MS-B86bl run on FePt2 [I4/mmm], (001) surface, 22.6 Å film finished: net magnetic moment = 1.3 μB per atom
AM05 run on PdCo3 [Pm-3m], (111) facet, film 8.3 angstroms in thickness finished: net magnetic moment = 1.4 μB per atom
HSEsol run on UAs [Pm-3m], (110) surface, 7.3 Å film finished: net magnetic moment = 1.5 μB per atom
LDA run on alpha-CrSr2O4 [I4/mmm] finished: net magnetic moment = 0.3 μB per atom
HSE06 run on CrMn2CGe [I4/mcm], (100) facet, film 10.4 angstroms in thickness finished: net magnetic moment = 1.7 μB per atom
LDA+U run on MnCa2Br6 [C2/m], two-dimensional structure, 1 monolayer finished: net magnetic moment = 0.6 μB per atom
r2SCAN run on Pd4PtRh, (001) surface slab, roughly 13 angstroms thick, using the ordered phase's crystallographic axes, outermost palladium atoms replaced by silver finished: net magnetic moment = 0.5 μB per atom
r2SCAN run on Ni4CoRh4 [I4/mmm], (100) facet, film 7.6 angstroms in thickness finished: net magnetic moment = 1.0 μB per atom
HISS run on ScHfCo2 [P4/mmm], (110) surface, 6.6 Å film finished: net magnetic moment = 0.3 μB per atom
r2SCAN run on Al5Co [P-3m1], (10-10) facet, film 9.7 angstroms in thickness finished: net magnetic moment = 0.2 μB per atom
r2SCAN run on Ni2Pd3Fe [P2/m] finished: net magnetic moment = 1.0 μB per atom
r²SCAN+rVV10 run on rubidium nickel tribromide (RbNiBr3) [P63/mmc], (10-10) facet, film 18.8 angstroms in thickness (remark: not the ground state) finished: net magnetic moment = 0.4 μB per atom
r2SCAN run on AgPd5, (010) surface slab, thickness ≈ 12 Å, Ni substituted for the outermost Pd finished: net magnetic moment = 0.4 μB per atom
LDA run on Fe2CaSi2 [I4/mmm] finished: net magnetic moment = 0.5 μB per atom
PBEsol run on ZnPt2Rh [I4/mmm], (100) facet, film 5.8 angstroms in thickness finished: net magnetic moment = 0.0 μB per atom
r2SCAN run on CoRh3Ru3 [R3m], (11-20) facet, film 6.6 angstroms in thickness finished: net magnetic moment = 0.5 μB per atom